{"compound": "NbNiO₄", "space_group": "P2/c", "system": "(001)-oriented surface, 5.0 Å slab", "method": "DFT-HSE06", "largest local magnetic moment (spin contribution) [μB]": 0.870}